DFT results

Calculations on orthorhombic Al3Ru4Nb in Cmmm with r²SCAN yield a near-Fermi-level density of states (DOS, window half-width ≈ 0.4 eV) of 0.452 states/eV per atom and a total energy with respect to the P4/mmm-ordered phase of 10.44 meV per atom.

Calculations on double perovskite IrCaSr2O6 with OFR2 (remark: not the ground state) yield a near-Fermi-level density of states (DOS, window half-width ≈ 0.4 eV) of 0.280 states/eV per atom and an electron spin polarization in an energy window around E_F of 38.74 %.

With TASK, we obtain for Nb3WTi2C6 in C2/m a near-Fermi-level density of states (DOS, window half-width ≈ 0.4 eV) of 0.315 states/eV per atom.

Calculations on orthorhombic Cu3AsTe4 in Pmn2_1 (-0.75% biaxial strain in the (001) plane) with HSE yield a near-Fermi-level density of states (DOS, window half-width ≈ 0.4 eV) of 0.220 states/eV per atom.

Calculations on trigonal Sn2Ta2S7Se in P3m1 (+1.5% shear strain between [11-20] and [1-100]) with rVV10 yield a near-Fermi-level density of states (DOS, window half-width ≈ 0.4 eV) of 0.347 states/eV per atom, an E_strained − E_unstrained of 0.710 meV per atom and a shearing stress (τ) of 0.704 GPa.

Calculations on trigonal Sn2PbSr3O9 in P-3m1 with DFT-LDA yield a near-Fermi-level density of states (DOS, window half-width ≈ 0.4 eV) of 0.233 states/eV per atom.

With BLYP, we obtain for tetragonal SnFeMg in P4/nmm (spins up-down-up-down) a near-Fermi-level density of states (DOS, window half-width ≈ 0.4 eV) of 0.867 states/eV per atom, a largest atomic spin magnetic moment of 2.573 μ_B and a total energy with respect to the ferromagnetically initialised state of 87.57 meV per Fe atom.

Calculations on tetragonal ZrNbGe2O8 in P-42m with r²SCAN yield a near-Fermi-level density of states (DOS, window half-width ≈ 0.4 eV) of 0.143 states/eV per atom.

Calculations on monoclinic PbSnPd6Cd4 in C2/m with HSE yield a near-Fermi-level density of states (DOS, window half-width ≈ 0.4 eV) of 0.306 states/eV per atom.

With DFT-LDA, we obtain for hexagonal Ga5AlN5As in P-6m2 a near-Fermi-level density of states (DOS, window half-width ≈ 0.4 eV) of 0.123 states/eV per atom.

With r2SCAN+D3(BJ), we obtain for AlSe2 in Pa-3 a near-Fermi-level density of states (DOS, window half-width ≈ 0.4 eV) of 0.593 states/eV per atom and a relative energy E_rel (reference: P1 structure) of 135.6 meV per atom.

With DFT-LDA, we obtain for monoclinic In2B4PSb5 in Cm a near-Fermi-level density of states (DOS, window half-width ≈ 0.4 eV) of 0.153 states/eV per atom.

Measurements on PtCr (CuAu (L1_0) type, P4/mmm) find an ordered moment of 2.24 μB (for Cr, 298 K, neutron diffraction). With r²SCAN, we obtain for tetragonal PtCr in P4/mmm a near-Fermi-level density of states (DOS, window half-width ≈ 0.4 eV) of 1.148 states/eV per atom and a largest atomic spin magnetic moment of 3.098 μ_B.

With HSE, we obtain for G-phase Al12Mn (-1.5% biaxial strain in the (001) plane) a near-Fermi-level density of states (DOS, window half-width ≈ 0.4 eV) of 0.195 states/eV per atom.

Calculations on orthorhombic PtCo2PdGe2 in Amm2 (at 1.5 GPa) with r²SCAN yield a near-Fermi-level density of states (DOS, window half-width ≈ 0.4 eV) of 0.435 states/eV per atom and a largest atomic spin magnetic moment of 1.724 μ_B.

With HSE, we obtain for orthorhombic IrFeN4 in P2_12_12 a near-Fermi-level density of states (DOS, window half-width ≈ 0.4 eV) of 0.144 states/eV per atom.

With r²SCAN, we obtain for monoclinic SnPb5Se4Te2 in Pm a near-Fermi-level density of states (DOS, window half-width ≈ 0.4 eV) of 0.208 states/eV per atom.

With rev-vdW-DF2, we obtain for VOBr2 in Immm (no spin) a near-Fermi-level density of states (DOS, window half-width ≈ 0.4 eV) of 0.659 states/eV per atom and a relative energy vs. FM start of 131.7 meV per V atom.

Calculations on hexagonal Rh3Mn2Ge in P6_3/mmc (on the lattice of Mn2Co3Ge) with HSE yield a near-Fermi-level density of states (DOS, window half-width ≈ 0.4 eV) of 0.503 states/eV per atom, an electron spin polarization in an energy window around E_F of -6.78 % and a largest atomic spin magnetic moment of 4.321 μ_B.

Calculations on NbV3Co4Si4 in Pm with r²SCAN yield a near-Fermi-level density of states (DOS, window half-width ≈ 0.4 eV) of 0.594 states/eV per atom.

With r²SCAN, we obtain for orthorhombic TiZrHfCo6Si6 in Fmm2 a near-Fermi-level density of states (DOS, window half-width ≈ 0.4 eV) of 0.502 states/eV per atom.

With SG4, we obtain for trigonal SnTi4Se6Te4 in P3m1 (on the lattice of Hf4SnSe6Te4) a near-Fermi-level density of states (DOS, window half-width ≈ 0.4 eV) of 0.593 states/eV per atom.

Calculations on Co6Al5Si in Cmmm with HSEsol yield a near-Fermi-level density of states (DOS, window half-width ≈ 0.4 eV) of 0.280 states/eV per atom, an electron spin polarization in an energy window around E_F of 27.82 % and a largest atomic spin magnetic moment of 0.739 μ_B.

Calculations on Cr5B3 in I4/mcm with optB88-vdW yield a near-Fermi-level density of states (DOS, window half-width ≈ 0.4 eV) of 0.804 states/eV per atom.